Re-doped (10-12)[1-210] symmetric tilt GB in hcp Ru, on a Ru site at a distance of 3.4 Å from the grain boundary plane, 1 solute atom per 0.69 nm² of boundary | DFT (r2SCAN) (remark: this method missed its lab check) | energy of the segregated solute minus that of the solute on a substitutional site in bulk Ru -0.02 eV